Simulation summary

formula; system; method; remark; result
(0001)-oriented wurtzite-phase ZnO, surface-hydroxylated to 5.6 bridging OH groups/nm²; "surface Zn atom (bonded to 3 O, and to Cl of the adsorbate; 1.3 Å below the adsorbate-free surface's top heavy atom; one of 2 alike) beside reacted TaCl5 (split into Cl4Ta (on O and Zn) and Cl (on Zn)), coverage 0.92 × 10¹⁴ cm⁻²"; r2SCAN on r2SCAN+rVV10 geometries; "the slab has an unscreened polarization field; other products may be lower"; "ground-state QTAIM charge of Zn 1.25 e; Bader charge on core-ionised Zn, counting the hole's positive charge 1.83 e"
α-cristobalite SiO2(101) with 4.9 single silanols per nm²; "O atom (in C4H13MoN2O; bonded to H and Mo; accepting 2 H bonds from O) of the adsorbed product of the step O-Mo(NMe2)3* + H2O → O-Mo(NMe2)2(OH)* + HNMe2 (earlier: Mo(NMe2)4 binds at O-H and loses NMe2 as HNMe2), coverage 0.61 per nm²"; HSE06 ΔSCF on r2SCAN+rVV10 geometries; "its lab check passed, but had no case like this; not fully relaxed in its magnetic state; the product may have lower forms"; "O 1s core-level binding energy (CLBE, from the surface's pre-adsorption vacuum level, aligned to one measured peak) 537.53 eV; oxygen 1s core-electron binding energy shift (ΔCEBE) from the same level in the substrate -0.42 eV"
β-Si3N4; B–C complex (BSi–CSi), spin magnetic moments of 1 and 0 μB in charge states -2 and -3, respectively; r2SCAN; the pair isn't bound at some charges; "total mass-weighted distortion ΔQ (-2/-3) 3.48 amu^½ Å; largest atom displacement on changing charge state, -2/-3 0.75 angstrom"
thermal ALD cycle MoBr4 → purge → SiHCl3 → purge → H2 → purge for Mo5Si3 on the Si-terminated (110) surface of Mo5Si3; doses: 10 Pa for 2 s then 100 Pa for 10 s then 100 Pa for 10 s, with 5 s purges; a mean-field microkinetic model on optB88-vdW//rev-vdW-DF2 (worse than guessing on published processes); "this model missed its lab check; growth from the precursor alone may be false; some by-products' volatility is assumed; no growth of Mo5Si3; that may be false, as this functional puts deposition too far uphill"; "net per-cycle Mo growth at 100 °C 0.00 atoms/nm²; net per-cycle Si growth at 100 °C 0.00 atoms/nm²; net per-cycle Mo growth at 200 °C 0.00 atoms/nm²; net per-cycle Si growth at 200 °C 0.00 atoms/nm²; net per-cycle Mo growth at 300 °C 0.00 atoms/nm²; net per-cycle Si growth at 300 °C 0.00 atoms/nm²"